* CaPtSn (P-62m), (10-10) surface, 12.7 Å film: PBEsol surface energy 1.04 J/m2
* monoclinic Al₅Ga₄Zn (P2/m, #10), (110)-oriented surface, 8.1 Å thin film: PET-OMat-S (machine-learned potential) surface energy 0.61 J/m2
* rhombohedral AlPtSr₂ (R3m, #160), (112̄0)-oriented surface, 6.5 Å thin film: MACE-MPA-0 (machine-learned potential) surface energy 0.54 J/m2
* B2 ScZn (Pm3̄m, #221), (110)-oriented surface, 11.7 Å thin film: SevenNet-l3i5 (machine-learned potential) surface energy 0.85 J/m2